Computed values

| Crystal | Space group | System | Theory | Mean distance to the nearest neighbour [Å] | Distance between the film's outermost nuclei [Å] | Shortest distance between two atoms [Å] |
|---|---|---|---|---|---|---|
| Mg-Ag-Ga compound MgAg3Ga3 | R-3m | (11-20) slab, film thickness 8.3 Å | DFT (r2SCAN) | 2.656 | 6.883 | 2.593 |
| Ba4SrAu | P21/m | (010) surface, 8.4 Å film | DFT (r2SCAN) | 3.405 | 8.216 | 3.129 |
| MoIr5 | C2/m | (010) surface, 5.8 Å film | DFT (r2SCAN) | 2.635 | 3.758 | 2.599 |
| Al2InB2As5 | Cm | (010) slab, film thickness 5.6 Å | hybrid DFT (HSE06) | 2.230 | 4.626 | 2.019 |
| NiSr2O3Cl | P4/nmm | (100) slab, film thickness 3.8 Å | DFT (r2SCAN) | 2.190 | 3.132 | 1.840 |
| BeP2 (beryllium diphosphide) | P4_12_12 | (001) slab, film thickness 8.5 Å | hybrid DFT (HSE06) | 2.125 | 7.035 | 2.102 |
| Ga3PtSc2YGe2 | Amm2 | (010) slab, film thickness 11.9 Å | DFT (r2SCAN) | 2.672 | 10.48 | 2.548 |
| Np-Pd compound NpPd3 | P6_3/mmc | (0001) slab, film thickness 7.1 Å | DFT (PBEsol) | 2.815 | 4.957 | 2.799 |